Computed values

[DFT-LDA] Cd4STe2Se [Pmm2]: mean distance from Te to its 4 nearest neighbours = 2.754 Å